{"formula": "D022 tantalum trialuminide (112) surface", "xc": "PET-MAD, on structures that it relaxed and DFT didn't", "remark": "on (112), next to Ta", "activation energy for H2O* dissociation (ML potential energies and geometries) [eV]": 0.73, "transition-state energy E_TS for dissociative adsorption of H2O (ML force field for both relaxation and energies) [eV]": -0.14}
{"formula": "Mg2B", "sg": "P-3m1", "case": "(0001) surface", "xc": "PET-MAD, on structures that it relaxed and DFT didn't", "remark": "on the second side of (0001), nearest to Mg", "activation energy for H2O* dissociation (ML potential energies and geometries) [eV]": 0.17, "transition-state energy E_TS for dissociative adsorption of H2O (ML force field for both relaxation and energies) [eV]": -0.35}
{"formula": "Co5Fe (131) surface", "sg": "Cmmm", "xc": "PET-MAD, on structures that it relaxed and DFT didn't", "remark": "on (131), O next to Fe, H to Co and Fe", "activation energy for H2O* dissociation (ML potential energies and geometries) [eV]": 0.63, "transition-state energy E_TS for dissociative adsorption of H2O (ML force field for both relaxation and energies) [eV]": -0.14}